r2SCAN+SOC predicts that Cd3InTa2Pd18 (space group No. 107) (remark: doubtful: it includes the strain energy of another functional's geometry) has a ΔHf of -0.43 eV atom⁻¹.